Crystal & Space group & Theory & Result \\
\hline
MgAl2GeN4 & Pc & a search for surface states (r²SCAN) & calculated surface electronic gap from a semilocal exchange-correlation functional 2.73 eV \\
tetragonal TaFePt6 & P4/mmm, tetragonal & r2SCAN meta-GGA & density 19.21 g/cm³; ΔE vs. competing phases 62 meV/atom; atomization energy per atom 6.30 eV/atom; Fermi-level density of states 0.44 per eV per atom \\